Simulation summary

Within r2SCAN+rVV10, the etch step COF2(g) → COF (on 1 La and 1 O) + F (on 3 La), with the surface's La-O formed (COF2 breaking its C-F bond) on bare hexagonal La2O3(0001) (1.20 nm² cell) (remark: the saddle covers only a later part of the step) is found to have a scissile F–C bond length in the transition structure of 1.77 Å.